Calculated properties

PBEsol ΔSCF on r2SCAN geometries run on amorphous Al2O3 between Mo(110) electrodes with 6.2 more O per nm², Mo atom (bonded to 1 H at 1.89 Å and 8 Mo at 2.62 to 3.19 Å; bonded to the added H; in the electrode's outer plane) at H on O's site (1.0 Å outside the electrode's outer plane) in a stack (remark: atoms' shifts narrowly missed their lab check; one small model of the interface; the stack has a lower, rebuilt form) finished: core-level Mo 3d binding-energy shift (relative to the same atom without the defect) = -0.14 eV, initial-state part of the Mo 3d shift (relative to the same atom without the defect) = -0.12 eV, final-state (screening) part of the Mo 3d shift (relative to the same atom without the defect) = -0.02 eV
r2SCAN ΔSCF run on 2H-MoS2 [P63/mmc], F on S's site next to Se on S's site, 2H polytype, at the measured lattice, charge +1, atom: Mo with 1 F at 2.21 Å, 4 S at 2.38 to 2.39 Å and 1 Se at 2.51 Å, 2.2 Å from the defect (remark: such values missed their lab check, which had only other elements) finished: core-level Mo 3d binding-energy shift (relative to the perfect crystal) = 0.61 eV, initial-state part of the Mo 3d shift (relative to the perfect crystal) = 0.69 eV, final-state (screening) part of the Mo 3d shift (relative to the perfect crystal) = -0.08 eV
r2SCAN ΔSCF run on 2H-WS2 [P63/mmc], Mo on W's site next to interstitial H, 2H polytype, at the measured lattice, charge +1, atom: Mo with 6 S at 2.40 Å, part of the defect (remark: such values missed their lab check, which had only other elements) finished: core-level Mo 3d binding-energy shift (relative to Mo on W's site at charge 0) = 0.43 eV, initial-state part of the Mo 3d shift (relative to Mo on W's site at charge 0) = 0.43 eV, final-state (screening) part of the Mo 3d shift (relative to Mo on W's site at charge 0) = 0.00 eV